crystal & space group & system & functional & remark & result \\
\hline
wurtzite ZnO with 2.08% uncompensated vacancies on the oxygen sublattice & - & stress-free, Zn48O47 cell, single domain & PBEsol & not checked against measurements; may be wrong, to judge by measurements & piezoelectric charge coefficient (d33) 11.2 pm/V; piezoelectric charge coefficient (d31) -5.6 pm/V; piezoelectric charge coefficient (d15) -12.6 pm/V; piezoelectric strain coefficient d33,f of a laterally clamped film, along c 5.64 pm/V \\
polar orthorhombic (Pca21) ZrO$_2$ with Y on 6.25% of the cation sites and compensating vacancies on 1.56% of the O sites & - & (111) film at +2% biaxial strain, one quasi-random Zr30Y2O63 cell, uniform polarization reversal through the tetragonal structure & r2SCAN+rVV10 & not checked against measurements; the tetragonal structure is distorted & transition-state energy for polarization switching, relative to the initial polar state 21.2 meV per formula unit; energy difference between the reversed and initial states at fixed dopant positions 11.4 meV per formula unit; P$_s$ along c (ΔP/2) 41.9 μC cm⁻²; P$_s$ along the film normal 23.8 μC cm⁻² \\
first transition state in the aqueous cleavage of the Ge-O bond of Ge(OH)3-OSiH3 (a cluster model of SiGe's oxide) by HF2⁻ & - & 3 further explicit waters, etchant at 1 mol/L, associative path; at this point: Ge-F forms & B3LYP-D4/C-PCM & - & Ge-O bond distance (bond to the leaving group) 1.802 Å; absolute value of the imaginary frequency 88 cm⁻¹; interatomic distance r(Ge-F) for the developing bond 2.483 Å; entering group–reaction centre–leaving group angle 172 degrees \\
O-vacancy defect in an a-In-Zn-O film composition of In:Zn = 1:3 (atomic) & - & 153-atom sample no. 6, Fermi level at the conduction band minimum, against ½O2 & HSE06 & a learned potential made the glass; not checked against measurements & ΔE$_f$ of the most stable configuration among the sites, q = +2 1.47 eV; ΔE$_f$ of the most stable configuration among the sites, q = 0 2.59 eV \\
amorphous SiO2 with 4.1 OH per nm² & - & reaction O-H* + SiMe2(NMe2)2 → O-SiMe2(NMe2)* + HNMe2 (SiMe2(NMe2)2 = bis(dimethylamino)dimethylsilane), 1.45 nm² cell & rev-vdW-DF2//r2SCAN+rVV10 & not checked against measurements; one patch of a glass that a learned potential made; the slab has a lower form & reaction energy before product desorption, relative to the separated reactants -1.51 eV; ΔE$_r$ for non-interacting reactants going to non-interacting products -1.14 eV; energy required to desorb the gaseous product 0.37 eV \\
gaseous AlH(C2H5)(CH3) & - & - & ωB97X-D3(BJ) & - & μ 0.68 D \\
InGaZnO$_4$ in the amorphous state & - & O atom (bonded to 2 In, 1 Ga and 1 Zn; 2.45 Å from the defect) at an O vacancy holding one H (charge -1; as H on metal; the missing O was bonded to 3 In; nearest metals In at 1.9 Å, In at 2.0 Å, In at 2.2 Å, Zn at 3.0 Å and In at 3.1 Å) & HSE06 on r2SCAN geometries & such values missed their lab check; a learned potential made the glass; it may ionize in a larger cell; metals trap two of the electrons, and in HSE06 such forms are almost never as stable as charge +1 & ¹⁷O quadrupole coupling C_Q (eQV_zz/h) 1.80 MHz \\
amorphous phase of In-Ga-Zn-O with 2:2:1 cation stoichiometry & - & O atom (bonded to 1 Ga and 2 Zn at 1.82 to 1.94 Å), defect-free, quenched sample 7 & r2SCAN with semicore states & such values missed their lab check; a learned potential made the glass & ¹⁷O quadrupole coupling C_Q (eQV_zz/h) 4.63 MHz \\
GaAs & F-43m & ordered substitutional alloy with Sb occupying 1/4 of the As sites, neutral Ga4As3Sb cell of symmetry P-43m, in shear on (111) along [11-2], other stresses relaxed & r²SCAN & - & shear-induced dilatation at 42% shear strain -4.9 % \\
molecular N$_2$ interstitial defect in amorphous InGaO (In/Ga = 1/1) & - & at a site beside a void where it rests at charge 0 as an N2 molecule, with N bonded to no metal, and N bonded to no metal, Fermi level at the conduction band minimum, against N2 gas & HISS & a learned potential made the glass; not checked against measurements; without dispersion; one site in one model & defect formation energy E^f[X^q] for q = 0 1.93 eV \\
CHCHC(ads) → CHC(ads) + CH(ads) on Ru(10-11) & - & - & harmonic transition-state theory on optB88-vdW//rev-vdW-DF2 & the same calculation in rev-vdW-DF2 missed its lab check on barriers & log10 k$_{fwd}$ (s⁻¹) at 200 °C 7.3; log10 k$_{fwd}$ (s⁻¹) at 300 °C 8.3; log10 k$_{fwd}$ (s⁻¹) at 400 °C 9.0; log10 k$_b$ (s⁻¹ per site, unit coverages) at 300 °C 2.0 \\
slab model of the monoclinic Hf$_{0.5}$Zr$_{0.5}$O$_2$ (-101) surface (P21/c, free-standing, 8 cation layers) & - & Hf and Zr in alternate planes, at +3% biaxial strain, bare & PBEsol in Quantum ESPRESSO on r2SCAN+rVV10 geometries & not checked against measurements & surface energy (mean of both faces, relative to the equally strained crystal) 1.23 J m-2 \\
protonolysis reaction WO$_2$Cl$_2$(g) + HI(g) → WO$_2$ClI(g) + HCl(g) & - & - & CCSD(T)//ωB97X-D3(BJ) & the same calculation in ωB97M-V missed its lab check on transition metals' reaction enthalpies & enthalpy of reaction at 298 K -0.8 kJ/mol \\
P21/c HfO$_2$ co-doped with 3.12% Y and 3.12% Sc on the cation sublattice, charge-compensated by vacancies on 1.56% of O sites & - & stress-free, one quasi-random Hf30YScO63 cell & HSE06 on r2SCAN+rVV10 geometries & not checked against measurements & HOMO energy relative to the polar Pca2_1 phase, anion-aligned 0.01 eV; CBM position referenced to the CBM of the polar Pca21 phase, using anion alignment 0.18 eV \\
gaseous CH2SH & - & name: sulfanylmethyl radical & CCSD(T)//ωB97X-D3(BJ) & - & IP_ad 7.51 eV; adiabatic electron affinity 0.55 eV \\
aqueous cleavage of the Ti-N bond of Ti(OOH)(OH)2-NHTi(OH)3 (a cluster model of titanium nitride in peroxide) by H3PO4 & - & 3 further explicit waters, etchant at 1 mol/L, a path on which the metal first binds the new group & ωB97M-V/SMD//B3LYP-D4 & this method missed its lab check; the change with temperature is unreliable; the metal has fewer neighbors than in many solids, so may react far more easily than its film; the metal may hold too few waters; ωB97M-V's barriers on metals are below measured ones; forms with a further bridge, which can be much lower, were left out & free energy of activation ΔG$_{act}$ (80 °C, max. rise from reactants or any prior minimum) 38.4 kJ/mol; lg(k/s⁻¹) per bond from Eyring theory at 80 °C and c(etchant) = 1 mol/L 7.2; free energy of activation ΔG$_{act}$ (160 °C, max. rise from reactants or any prior minimum) 56.7 kJ/mol; lg(k/s⁻¹) per bond from Eyring theory at 160 °C and c(etchant) = 1 mol/L 6.1 \\
LaSi$_2$ & I4$_1$/amd & interstitial Si (Si$_{\mathrm{i}}$) & r²SCAN & not checked against measurements; a lower path may exist & ΔV$_m$ (c axis) 12.9 Å3; attempt frequency ν* along the c axis (Vineyard) 3.0 THz; unstable-mode frequency (magnitude) at the saddle point for diffusion along [001] 1.5 THz \\
gaseous Pt(C2H4)(CO)2 & - & name: dicarbonyl(ethylene)platinum & ωB97M-V//ωB97X-D3(BJ) & - & C 2p contribution to the orbital occupied by the extra electron at the optimized anion geometry 58 %; O 2p contribution to the orbital occupied by the extra electron at the optimized anion geometry 19 %; Pt 5d contribution to the orbital occupied by the extra electron at the optimized anion geometry 5 %; portion of the geometry-optimised anion's extra-electron orbital falling outside the shells occupied in the free atoms 17 %; r$_{rms}$ (added-electron orbital, anion at its optimized geometry) 2.4 Å \\
Se–Lu pair (neutral atoms, isolated) & - & lowest electronic state found, relative to the separate atoms & scalar-relativistic MP2 & not checked against measurements & energy relative to the separated atoms at R = 1.1 Å 121.0 eV; energy relative to the separated atoms at R = 1.2 Å 77.77 eV; energy relative to the separated atoms at R = 1.4 Å 32.23 eV; energy relative to the separated atoms at R = 1.5 Å 20.20 eV; energy relative to the separated atoms at R = 1.6 Å 11.70 eV; energy relative to the separated atoms at R = 1.8 Å 1.892 eV \\
β-Ga$_2$O$_3$ & - & interstitial Li (Li$_{\mathrm{i}}$), charge +1, atom: Li with 4 O at 1.75 to 2.24 Å and 4 Ga at 2.30 to 2.61 Å, part of the defect & r2SCAN ΔSCF & such values missed their lab check, which had only other elements & Li 1s BE shift referenced to the lithium-on-gallium defect with charge -2 2.18 eV; Li 1s initial-state CLS vs. Li_Ga (q = -2) 2.65 eV; final-state screening term in ΔE$_B$(Li 1s) relative to Li_Ga(q = -2) -0.47 eV \\
gaseous N2H4 & - & - & PBE0-D3(BJ) & - & distance between bonded N and H atoms 1.01 Å; N-N distance 1.42 Å \\
wurtzite AlN & P6$_3$mc & Al vacancy (V$_{\mathrm{Al}}$), charge -1, spin 1, about Cs symmetry & PBEsol on HSE06 geometries & - & total spin population on the Al atoms 0.04 electrons; total spin population on the N atoms 1.96 electrons \\
TiO$_2$/ZrO$_2$ superlattice (anatase structure, (001) orientation) & - & 2 and 2 cation planes in turn, stress-free, space group P21/m, the ideal anatase cell's axes a ≤ b & PBEsol & not checked against measurements & a-axis lattice constant 3.845 Å; b-axis length 3.917 Å; unit-cell edge length c 10.114 Å; V$_{cell}$/Z 38.03 Å3; maximum angular distortion of the unit cell from 90° 2.9 degrees \\
TaSi$_2$ & P6$_2$22 & Mg in solid solution, rich limits set by the pure elements or spontaneous vacancies, ignoring other compounds & PBEsol on r2SCAN geometries & the same calculation in r2SCAN missed its lab check & equilibrium activation energy for diffusion by the Si vacancy mechanism, relative to its most stable site (Ta-rich limit) 2.33 eV; Q (V_Si mechanism, equilibrium, Si-rich, from the most stable site) 3.81 eV \\